Calculated properties

compound  symmetry  theory  remark  result
CsSrSb  P4/nmm  optB88-vdW  -  B0 17 GPa
Cr4Ru8Be3Sn  Pm-3m, No. 221  HSE06  doubtful: it includes the strain energy of another functional's geometry  formation energy per atom -0.02 eV per atom